| compound | symmetry | theory | states at the Fermi level [per eV per atom] |
|---|---|---|---|
| Ba2Au3Sn4Bi | P-4m2 | r²SCAN | 0.34 |
| trigonal BaSrAl2Si2 | P-3m1 | r²SCAN | 0.42 |
| Hf4WIn3 | P4/mmm | r²SCAN | 0.72 |
| orthorhombic Zr3Pd3Zn2Al | Amm2 | r²SCAN | 0.63 |
| orthorhombic Y3ScPd2 | Immm | r²SCAN | 1.25 |
| rhombohedral Mg4Ag2Au | R-3m | r²SCAN | 0.25 |
| cubic Ta6CrAl | Pm-3 | r²SCAN | 0.70 |
| orthorhombic CaBi2IrO8 | Cmmm | r²SCAN | 0.11 |
| orthorhombic TiPd2Pt | Cmcm | r²SCAN | 0.30 |
| monoclinic Sc5Sn2 | C2/c | r²SCAN | 0.82 |
| Ca3Fe4Ge4 | I-43m | r²SCAN | 0.68 |
| tetragonal Pd2AgTl | P4/mmm | r²SCAN | 0.15 |
| rhombohedral Sc4RuCu2Al | R-3m | r²SCAN | 0.56 |
| tetragonal LaNiPdGe2 | P4/nmm | r²SCAN | 0.56 |
| Ti5Mn4Pd | P4/mmm | r²SCAN | 0.48 |
| Sc3In3TiSe8 | R-3m | r2SCAN+rVV10 | 0.11 |
| tetragonal ScMg3 | P4/mmm | r²SCAN | 0.71 |
| NbMoSi | P-62m | r²SCAN | 0.37 |
| orthorhombic CdNp2F11 | Ibam | r2SCAN+U | 0.36 |
| tetragonal CaReN2 | P4/mmm | r²SCAN | 0.25 |
| orthorhombic ScMg | Pmmn | r²SCAN | 0.99 |
| orthorhombic V3Rh5 | Amm2 | r²SCAN | 0.60 |
| tetragonal CaRh2GaGe | I4mm | r²SCAN | 0.39 |
| monoclinic Na3Mn2PuS6 | C2/m | r²SCAN | 0.24 |